crystal	space group	system	method	volume [Å³ per atom]
Al4Te2SeS	P3m1, No. 156	+1% uniaxial strain along [1-100]	PBE+D3(BJ)	26.6